Crystal; Space group; Theory; Result
K4ZnW3O12; No. 2; r2SCAN; "average QTAIM atomic volume of K 20.4 Å3; average QTAIM atomic volume of Zn 9.9 Å3; average QTAIM atomic volume of W 11.7 Å3; average QTAIM atomic volume of O 18.7 Å3"
Na3Tl3SrI8; R-3m; r²SCAN+rVV10; "average QTAIM atomic volume of Na 10.3 Å3; average QTAIM atomic volume of Tl 33.6 Å3; average QTAIM atomic volume of Sr 20.4 Å3; average QTAIM atomic volume of I 54.1 Å3"
Na2ScPuS4; P2/m; r2SCAN; "average QTAIM atomic volume of Na 9.3 Å3; average QTAIM atomic volume of Sc 10.5 Å3; average QTAIM atomic volume of Pu 19.9 Å3; average QTAIM atomic volume of S 31.8 Å3"
SrAlIO6; No. 163; r2SCAN; "average QTAIM atomic volume of Sr 17.6 Å3; average QTAIM atomic volume of Al 3.2 Å3; average QTAIM atomic volume of I 8.4 Å3; average QTAIM atomic volume of O 15.0 Å3"
Ba3Pt2Au3; Cmcm; r2SCAN; "average QTAIM atomic volume of Ba 27.0 Å3; average QTAIM atomic volume of Pt 29.5 Å3; average QTAIM atomic volume of Au 30.3 Å3"
CuP2TeO8; No. 11; r²SCAN+U; "average QTAIM atomic volume of Cu 11.2 Å3; average QTAIM atomic volume of P 2.8 Å3; average QTAIM atomic volume of Te 15.2 Å3; average QTAIM atomic volume of O 14.7 Å3"
BaCeCrN4; No. 11; r2SCAN; "average QTAIM atomic volume of Ba 26.0 Å3; average QTAIM atomic volume of Ce 16.7 Å3; average QTAIM atomic volume of Cr 7.4 Å3; average QTAIM atomic volume of N 16.4 Å3"
CeAgCl6; No. 12; r²SCAN+rVV10; "average QTAIM atomic volume of Ag 17.6 Å3; average QTAIM atomic volume of Ce 17.7 Å3; average QTAIM atomic volume of Cl 31.6 Å3"
Ca4LaMg5; P4/mmm; r2SCAN; "average QTAIM atomic volume of Ca 18.4 Å3; average QTAIM atomic volume of La 33.6 Å3; average QTAIM atomic volume of Mg 41.6 Å3"
Ni2PtGe; No. 63; r2SCAN; "average QTAIM atomic volume of Ni 10.9 Å3; average QTAIM atomic volume of Pt 18.3 Å3; average QTAIM atomic volume of Ge 11.4 Å3"
Na3PaTi2S6; No. 12; r2SCAN; "average QTAIM atomic volume of Na 9.0 Å3; average QTAIM atomic volume of Pa 19.0 Å3; average QTAIM atomic volume of Ti 10.8 Å3; average QTAIM atomic volume of S 29.0 Å3"
Rb2SrMgH6; No. 225; r2SCAN; "average QTAIM atomic volume of Rb 27.5 Å3; average QTAIM atomic volume of Sr 19.9 Å3; average QTAIM atomic volume of Mg 6.1 Å3; average QTAIM atomic volume of H 15.2 Å3"